DFT results

PBEsol ΔSCF on r²SCAN+rVV10 geometries gives a surface Hf atom (bonded to 6 O, and to N of the adsorbate; 1.8 Å below the adsorbate-free surface's top heavy atom) beside the adsorbed product of the step O-Zr(C5H5)(NMe2)2* + H2O → O-Zr(C5H5)(NMe2)(OH)* + HNMe2 (earlier: ZrCp(NMe2)3 binds at O-H and loses NMe2 as HNMe2) on hydroxylated monoclinic HfO2(-111), with 2.3 terminal OH and 2.3 bridging OH per nm² (coverage 0.76 per nm²) (remark: its lab check passed, but had no case like this; the product may have lower forms; less sure for a transition metal in a compound) a Hf 4f7/2 CLS relative to the substrate component of 0.01 eV.